monoclinic Na₂AuGaF₆ (C2/m, no. 12), +0.5% biaxial strain in the (100) plane; HSE06 hybrid DFT; cell length a 7.081 Å; cell length b 8.842 Å; unit cell dimension c 5.571 Å; mass density 4.737 g/cc; mean nearest-neighbour (NN) spacing 1.990 Å; minimum distance from Na to its nearest neighbors 2.268 Å
trigonal Hf₃Sn₂S₃Se₇ (P3m1, no. 156); r2SCAN+rVV10; cell length a 3.742 Å; unit cell dimension c 30.75 Å; mass density 6.334 g/cc; mean nearest-neighbour (NN) spacing 2.632 Å